Simulation summary

When O vacancy with added H near the amorphous HfO<sub>2</sub>/amorphous SiO<sub>2</sub> interface (2.7 Å into the a-HfO<sub>2</sub> from interface 1) is calculated with HSE06 (remark: one site in one model; includes a wider rearrangement of the stack; not checked against measurements), the E<sub>b</sub>(H) referenced to H interstitial 3.8 Å inside a-HfO<sub>2</sub>, bound > 0, E<sub>F</sub> = E<sub>C</sub> of a-HfO<sub>2</sub> is 0.54 eV.